1. K2TaNbO6 (Fm-3m, No. 225): PBE energy of mixing from KNbO3 and KTaO3 in the Pm-3m structure 0.786 meV/atom